r2SCAN predicts that He at a vacancy trap site in Pt [Fm-3m] (He next to 12 Pt) (remark: not checked against measurements; run without spin, though r2SCAN would give the crystal moments) has a binding energy of interstitial He to the vacancy (positive if they attract, without zero-point energy) of 3.78 eV and a binding energy of interstitial He to the vacancy (positive if they attract, with zero-point energy) of 3.80 eV. PBEsol on rescaled r2SCAN geometries predicts that the V_Ta–He complex in Ta2N [P-31m] (He next to 3 N) (remark: not checked against measurements) has a binding energy of interstitial He to the vacancy (positive if they attract, without zero-point energy) of 3.63 eV and a binding energy of interstitial He to the vacancy (positive if they attract, with zero-point energy from r2SCAN) of 3.64 eV.